Calculated properties

Compound & Space group & System & measured & Method & Remark & Result \\
\hline
Mg2Si2PSbAs2 & C2 & -3% biaxial strain in the (001) plane & - & HSE06 & - & calculated direct band gap 1.409 eV \\
Ca6InGaO2 & Fm-3m & - & - & LDA & - & heat of formation -1.58 eV atom⁻¹ \\
K3AgC4N4 & R3c & - & - & r2SCAN+D3(BJ)-ATM & - & total (electronic + ionic) dielectric constant 5.5 \\
ScAgTe2 & P3m1 & - & - & r2SCAN & - & theoretical density 5.784 g cm⁻³; average nearest-neighbor distance ⟨dNN⟩ 2.797 angstrom; a-axis length 4.271 angstrom; cell length c 7.416 angstrom; average Te-site bond length (first coordination sphere) 2.903 angstrom \\
ZnTiN2 & I-42d & [001], [100] shear strain component = +1.12% & - & PET-OMAD-S (machine-learned potential) & - & strain energy 0.293 meV per atom; shear stress τ 0.770 GPa \\
Zr3VN4 & Pmm2 & - & - & AM05 & - & atomic volume 10.9 Å3/atom \\
TiPdGe & P-6m2 & - & - & HISS+SOC & - & DOS near EF (about ±0.2 eV) 0.253 states/eV per atom; average vF 4.560 10⁵ m/s \\
Sc2Te3 & R-3 & - & - & r2SCAN & - & effective mass of electrons 0.94 m₀ \\
Mo3Co3Al2 & R32 & - & - & r2SCAN & - & a-axis length 6.957 angstrom; cell length c 7.577 angstrom; theoretical density 8.134 g cm⁻³; average nearest-neighbor distance ⟨dNN⟩ 2.428 angstrom; shortest bond length from Al to its first coordination sphere 2.561 angstrom; largest Al–ligand distance in the first coordination shell 3.026 angstrom \\
W2SiGe & P2/m & - & - & PBEsol & - & theoretical density 13.11 g cm⁻³; average nearest-neighbor distance ⟨dNN⟩ 2.557 angstrom; a-axis length 2.802 angstrom; lattice parameter b 4.004 angstrom; cell length c 5.356 angstrom; β (conventional cell) 99.05 deg \\
Cs2Na2Cd2Te3Se & C2 & - & - & optB88-vdW & - & calculated direct band gap 1.054 eV \\
BaSrF2 & R-3m & (0001) in-plane biaxial strain of +3%, no out-of-plane cell relaxation & - & HSE12s & - & frequency of the lowest Γ-point optical mode (negative values denote imaginary frequencies) 69.30 cm^-1 \\
LiCu3TiTe4 & P-43m & - & - & WC & - & frequency of the lowest Γ-point optical mode (negative values denote imaginary frequencies) 54.70 cm^-1 \\
BaLuPd2Ga2 & P-3m1 & - & - & PBEsol & - & heat of formation -0.76 eV atom⁻¹ \\
Sr4AsBiO & I4mm & in the unit cell of Sr4SbBiO & - & PBEsol & doubtful & total (electronic + ionic) dielectric constant 25.1 \\
LaCu2Pt3 & Cmmm & - & - & r2SCAN & - & atomic volume 17.4 Å3/atom \\
KBa2AsO5 & Immm & - & - & r2SCAN & doubtful: two programs disagree under PBEsol & frequency of the lowest Γ-point optical mode (negative values denote imaginary frequencies) -242.6 cm^-1 \\
K3NbO4 & Imm2 & - & - & LDA & - & effective mass of electrons 0.59 m₀ \\
In4GaP5 & I-4 & ε = -4.5% along [100], all other strain components zero & - & PBEsol & without LO-TO splitting & maximum zone-center phonon frequency (no LO-TO splitting) 376 cm^-1 \\
Ti3HfC2N2 & Cmmm & - & - & r2SCAN & - & DOS near EF (about ±0.2 eV) 0.315 states/eV per atom \\
Hf2RuCu & Fm-3m & - & - & SevenNet-l3i5 (machine-learned potential) & - & frequency of the lowest Γ-point optical mode (negative values denote imaginary frequencies) -58.56 cm^-1 \\
monoclinic NiP2 & C2/c & +3% biaxial strain in the (010) plane & unstrained NiP2 (C2/c): optical gap 0.73 eV (300 K, direct) & M06-SX & doubtful: the k-points may have missed a band edge, or a crossing of bands & calculated band gap Eg 1.34 eV \\
LaNiAl4Ge2 & R-3m & -1% biaxial strain in the (0001) plane & - & HISS+SOC & - & calculated band gap Eg 0.00 eV \\
Zr2S3Se & P-3m1 & - & - & B3LYP & - & calculated direct band gap 1.951 eV \\
B3PAsSb & P3m1 & under uniaxial strain of +1.6% in the [0001] direction & - & r2SCAN & - & strain energy 3.633 meV per atom; tension-positive uniaxial stress 5.050 GPa \\
Sn2S2SeTe & P3m1 & - & - & MS0 & doubtful: it includes the strain energy of another functional's geometry & heat of formation -0.25 eV atom⁻¹ \\
KLi2BN2 & I4/mmm & - & - & PBEsol & without LO-TO splitting & maximum zone-center phonon frequency (no LO-TO splitting) 1686 cm^-1 \\
BaAg2Se2 & I4/mmm & - & - & r2SCAN & - & GH 20.66 GPa; Young's modulus E in the Hill approximation 54.83 GPa; elastic modulus C11 92.27 GPa; elastic modulus C12 28.71 GPa; elastic modulus C13 36.62 GPa \\
SrBi2ZrO6 & R-3 & - & - & r2SCAN & - & theoretical density 7.028 g cm⁻³; average nearest-neighbor distance ⟨dNN⟩ 2.190 angstrom; a-axis length 6.239 angstrom; cell length c 14.57 angstrom; mean bond length between the Sr site and its 6 nearest neighbours 2.501 angstrom \\
Li2ClI & I-42d & - & - & GW (G0W0 from r2SCAN) & - & calculated band gap Eg 6.99 eV \\
Hf3Sn2S5Se5 & P3m1 & - & - & rVV10 & - & GH 21.35 GPa; Young's modulus E in the Hill approximation 53.57 GPa; elastic modulus C11 116.8 GPa; elastic modulus C12 27.66 GPa; elastic modulus C13 12.41 GPa \\
ZrPt2SSe5 & P3m1 & - & - & r2SCAN+D3(BJ) & - & frequency of the lowest Γ-point optical mode (negative values denote imaginary frequencies) 24.97 cm^-1 \\